Formula  Space group  System  Method  Remark  Result
gas-phase dissociative attachment (e + ZrCl$_{4}$(PH$_{3}$) → PH$_{3}$ + ZrCl$_{4}$⁻)  -  -  r²SCAN-D4//ωB97X-D3(BJ)  not checked against measurements  thermochemical onset at 0 K -1.13 eV
otherwise H-passivated (110) surface of Si  -  band of the Ge-Si stretch of SiH2 bonded to Cl and Ge (mixed with the motion of the slab's own bonds; one mode per cell) at the reacting site after the step SiH2Cl2(g) → SiH2Cl* + Cl* (at two bonded surface atoms (bare Ge and bare Ge)), cell area 1.3 nm²  rev-vdW-DF2  the product may have lower forms  d$_{avg}$ of the bonds involved in the stretching mode 2.408 Å
Rh$_{2}$Si  Pnma  Si_Rh–V_Rh defect complex  RPBE  the same calculation in r2SCAN missed its lab check on diffusion in compounds  activation energy for migration along [001] 1.10 eV; activation enthalpy for diffusion parallel to c, ΔH$_{f}$ + ΔH$_{m}$, at stoichiometry and 300 °C 4.69 eV; migration barrier along the c axis relative to the lowest metastable state on the path 1.05 eV
pseudomorphic Au overlayer on Zr(0001)  -  1 ML thick  r²SCAN+rVV10  the slab's magnetism may be an artefact  electron work function 3.70 eV; d$_{min}$ between first-ML atoms and substrate Zr 2.83 Å; size of the outermost atomic layer's Hirshfeld spin moment, per atom 0.00 Bohr magnetons; E$_{d}$ − E$_{F}$ of the surface layer -4.47 eV
aqueous etch step in which H2O cleaves the Ge-Ge bond of Ge(GeH$_{3}$)(OH)$_{2}$-GeH$_{3}$ (cluster model of Ge) with assistance from H$_{3}$PO$_{4}$  -  with 3 extra water molecules treated explicitly, 1 mol L⁻¹ etchant, direct pathway involving no adduct  ωB97M-V/SMD//B3LYP-D4  this method missed its lab check  Gibbs free energy of the reactant complex relative to the separated reactants at 25 °C 12.1 kJ/mol; Gibbs free energy of the intermediate (bond cleaved, new group on the central atom) relative to the separated reactants at 25 °C 138.5 kJ/mol; Gibbs free energy of TS2 (2 H transfers) relative to the separated reactants at 25 °C 142.9 kJ/mol; ΔG of the product complex vs. separated reactants (25 °C) 5.8 kJ/mol
oxygen interstitial close to the amorphous HfO$_{2}$/amorphous SiO$_{2}$ interface  -  0.7 Å deep in a-SiO$_{2}$ from interface 2, coordination 1 Hf + 1 Si (q = 0), 2 Hf + 1 Si (q = -2)  TASK  one site in one model; a metastable level in HSE06; its depth differs with its charge; the same calculation in HSE06 missed its lab check  E$_{t}$ − E$_{v}$ (-1/-2), a-HfO$_{2}$ 0.81 eV
O on P's site in free-standing monolayer phosphorene  -  -  HSE06  a charge is only barely stable  preferred charge state when the Fermi level lies at the middle of the band gap 0.00 e; largest stable q (signed) 1 e; most negative thermodynamically stable charge -1 e
amorphous In-Ga-Zn-O (In:Ga:Zn = 3:1:2)  -  O atom (bonded to 1 In, 1 Ga and 2 Zn at 1.94 to 2.19 Å), no defects, quench #2  r²SCAN  such values missed their lab check; a learned potential made the glass  ¹⁷O quadrupolar coupling constant C_Q -3.57 MHz; quadrupolar asymmetry parameter η$_{Q}$ 0.29
the gas-phase ion-pair formation e⁻ + MoCl2(OMe) → MoCl2⁻ + OCH3⁺ (rearranged) + e⁻  -  -  B2GP-PLYP-D3(BJ)//ωB97X-D3(BJ)  not checked against measurements  thermochemical onset at 0 K 8.78 eV
Ni substituting for Al at the Σ3 (112)[1-10] symmetric tilt grain boundary in CsCl-type RuAl  -  1.15 solute atoms per nm²  r²SCAN + Landauer transport  this method missed its lab check on pure metals' clean boundaries; a lower, rearranged form isn't counted; may not be converged  solute contribution to the specific grain boundary resistance 0.121 fΩ m²; specific resistance (resistance × area) 0.777 fΩ m²; 1 − T̄ (T̄ = mean electron transmission probability) 51.4 %; Landauer conductance per unit cross-sectional area 0.6616 ×10¹⁵ S/m²
AlN  P6$_{3}$mc  wurtzite phase, under negative hydrostatic pressure  r²SCAN  on a k-mesh that may miss the band edges  theoretical E$_{gap}$ (avg. linear strain = 10%) 2.54 eV; theoretical E$_{gap}$ (avg. linear strain = 12%) 2.13 eV; theoretical E$_{gap}$ (avg. linear strain = 13%) 1.92 eV; theoretical E$_{gap}$ (avg. linear strain = 13.5%) 1.79 eV; theoretical E$_{gap}$ (avg. linear strain = 13.8%) 1.70 eV
pseudomorphic Ni overlayer on W(110)  -  1 ML thick  r²SCAN+rVV10  -  electron work function 4.33 eV; d$_{min}$ between first-ML atoms and substrate W 2.42 Å; net atomic charge from Bader analysis, per first-layer atom -0.28 e; size of the outermost atomic layer's Hirshfeld spin moment, per atom 0.00 Bohr magnetons; E$_{d}$ − E$_{F}$ of the surface layer -1.52 eV
amorphous HfOF$_{2}$ (a-HfOF$_{2}$)  -  ligand transfer F* + Hhfac → hfac* + HF, which hands hfac to a top Hf atom (originally bonded to 6 F), 1.39 nm² surface cell  r²SCAN+rVV10  one site of one small amorphous model  O-Hf separation at the saddle point (bond formed in the reaction) 2.14 Å; H-F separation at the saddle point (bond formed in the reaction) 1.20 Å; r(H-O) at the TS, bond broken 1.15 Å; F–Hf distance at the saddle point, shorter of two bonds broken by the reaction 2.19 Å; r‡(F-Hf), longer of two cleaved bonds 2.72 Å; lower-bound estimate of the imaginary harmonic frequency at the transition state 104 cm^-1
the gas-phase dissociative electron attachment e⁻ + SnF2(NH2)2 → SnF2(NH2)⁻ + NH2  -  -  B2GP-PLYP-D3(BJ)//ωB97X-D3(BJ)  not checked against measurements  thermochemical onset at 0 K -0.20 eV
benzotriazole adsorbed on hydroxylated monoclinic ZrO2(-111), with 4.5 bridging OH per nm²  -  molecularly adsorbed at 0.75 per nm²  ωB97M-V//r²SCAN+rVV10  not checked against measurements; at best metastable, as a reacted form is lower in r2SCAN+rVV10; a bond of the surface opens  adsorption energy (negative if bound) -1.41 eV
ZrO$_{2}$ (polar orthorhombic Pca2₁) doped with Ba on 3.12% of the cation sublattice and charge-balanced by vacancies on 1.56% of O sites  -  (111) film, +1% biaxial strain, one Zr$_{31}$BaO$_{63}$ SQS  r²SCAN+rVV10  -  effective coordination number of Ba 7.0; mean bond length around Ba 2.607 Å; effective coordination number of Zr 6.6; mean bond length around Zr 2.148 Å; effective coordination number of O 3.3; mean bond length around O 2.148 Å
diamond-cubic Ge  -  Sn$_{Ge}$-H$_{i}$, net magnetization 1 μB (q = 0), 0 μB (q = -1)  HISS  one charge is never the lowest (negative U); such values missed their lab check  lattice relaxation energy in charge state 0, starting from the relaxed structure of charge state -1 0.12 eV; Huang–Rhys factor S for relaxation in charge state 0 from the geometry of charge state -1 9.1; effective phonon energy at charge 0, 0/-1 configuration coordinate 13 meV; lattice relaxation energy in charge state -1, starting from the relaxed structure of charge state 0 0.13 eV; Huang–Rhys factor S for relaxation in charge state -1 from the geometry of charge state 0 9.6; effective phonon energy at charge -1, 0/-1 configuration coordinate 14 meV
Mg$_{2}$Rh  I4/mmm  -  r²SCAN + Boltzmann transport  this method missed its lab check  electron mean free path in the a direction at 295 K, as the ρλ product over the electron-phonon resistivity 22.0 nm; c-axis electron mean free path at 295 K, ρλ/ρ$_{ph}$ 22.3 nm; current-weighted electron MFP along a at 295 K 23.4 nm; current-weighted average electronic mean free path in the c direction at 295 K 23.5 nm
amorphous In-Ga-Zn-O (In:Ga:Zn = 1:3:2)  -  O atom (bonded to 1 Ga and 3 Zn; 3.99 Å from the defect) at interstitial H (charge -1; as a hydroxyl; nearest metals Ga at 2.5 Å, Zn at 2.5 Å, Ga at 2.6 Å, In at 3.0 Å and Zn at 3.4 Å)  HSE06 on r²SCAN geometries  such values missed their lab check; a learned potential made the glass; metals trap two of the electrons, and in HSE06 such forms are almost never as stable as charge +1  ¹⁷O quadrupolar coupling constant C_Q -2.79 MHz
an adlayer of N(CH3)2 on Si-terminated PtSi(011) (axes b < a < c)  -  1.58 nm² cell  RPBE//rev-vdW-DF2  not checked against measurements  adsorbate formation energy, averaged over all adsorbates at 0.6/nm², with respect to CH$_{4}$(g), NH$_{3}$(g) and H$_{2}$(g) 1.41 eV; adsorbate formation energy, averaged over all adsorbates at 1.9/nm², with respect to CH$_{4}$(g), NH$_{3}$(g) and H$_{2}$(g) 1.47 eV; adsorbate formation energy, averaged over all adsorbates at 2.5/nm², with respect to CH$_{4}$(g), NH$_{3}$(g) and H$_{2}$(g) 1.51 eV; adsorbate formation energy, averaged over all adsorbates at 3.2/nm², with respect to CH$_{4}$(g), NH$_{3}$(g) and H$_{2}$(g) 1.55 eV; adsorbate formation energy, averaged over all adsorbates at 3.8/nm², with respect to CH$_{4}$(g), NH$_{3}$(g) and H$_{2}$(g) 1.60 eV; adsorbate formation energy, averaged over all adsorbates at 4.4/nm², with respect to CH$_{4}$(g), NH$_{3}$(g) and H$_{2}$(g) 1.72 eV
amorphous SiO2 with 4.1 OH per nm²  -  MoO2Cl2 adsorbed on a full inhibitor layer of 2,2,6,6-tetramethyl-3,5-heptanedione (enol) (bound by Hthd + OH* → C11H19O2* + H2O; 1.4 per nm²), 1.45 nm² cell  transition-state theory on HSE06-D3(BJ)//r²SCAN+rVV10  not checked against measurements; one patch of a glass that a learned potential made; the reference layer relaxed to a lower form; the slab has a lower form; with estimated vibrations  Arrhenius activation energy for molecular desorption (400 °C) 0.70 eV; log10[k$_{des}$,mol (s⁻¹)] at 250 °C 10.8; log10[k$_{des}$,mol (s⁻¹)] at 400 °C 12.3
gaseous TeH(OEt)  -  name: ethoxohydridotellurium  binary-encounter-Bethe (BEB) theory on Hartree-Fock orbitals with an ωB97M-V threshold  not checked against measurements  electron-impact total ionization cross section (TICS) at 70 eV 11.9 Å²; electron-impact total ionization cross section (TICS) at 100 eV 11.5 Å²; electron-impact total ionization cross section (TICS) at 200 eV 8.97 Å²; electron-impact total ionization cross section (TICS) at 500 eV 5.20 Å²; electron-impact total ionization cross section (TICS) at 1000 eV 3.14 Å²
the gas-phase reaction LaBr → La + Br  -  -  PBE0-D3(BJ)  not checked against measurements; a ground state's spin is unsure; spin-orbit coupling is treated only roughly  bond dissociation enthalpy, ΔH_298 437.9 kJ/mol; reaction entropy ΔS$_{r}$ (298 K, 1 bar) 89 J/(mol K)
oxygen interstitial (O_i) in amorphous Ga-Zn oxide with Ga:Zn = 5:1  -  site with a peroxide configuration at q = 0, O–Ga and O–Zn bonds of 1.88 and 2.33 Å on one O and 1.96 and 2.05 Å on the other, respectively  r²SCAN  a learned potential made the glass; not checked against measurements, and a related check on crystals missed; a single hole may be bound too weakly; one site in one model  trap depth E$_{c}$ − E$_{t}$ (-1/0) 0.71 eV; trap depth E$_{c}$ − E$_{t}$ (-2/-1) 1.40 eV; trap level E$_{t}$ − E$_{v}$ (-1/0) 1.44 eV; trap level E$_{t}$ − E$_{v}$ (-2/-1) 0.75 eV